Ru(0001), with a quarter layer of O in hcp hollows (2×2), surface Ru atom (bonded to 9 Ru, and to Ru of the adsorbate; 1.2 Å below the adsorbate-free surface's top heavy atom) beside reacted (benzene)(1,3-cyclohexadiene)ruthenium (split into C6H8Ru (on O and Ru) and C6H6 (with no bond to the surface)), coverage 0.99 per nm² by PBEsol ΔSCF on r2SCAN+rVV10 geometries (remark: its lab check passed, but had no case like this; other products may be lower) => binding energy of the Ru 3d5/2 photoemission line (zero at the Fermi level, calibrated using one measured line) 279.73 eV, ruthenium 3d5/2 core-electron binding energy shift (ΔCEBE) from the same level in the substrate -0.26 eV